First-principles data

We ran r2SCAN+rVV10 on C15H13ClO5 (P-1) and found that its me* is 10.00 m0.

We ran r2SCAN+rVV10 on Mg3Sb2 (trimagnesium diantimonide) (Fdd2) and found that its me* is 0.42 m0.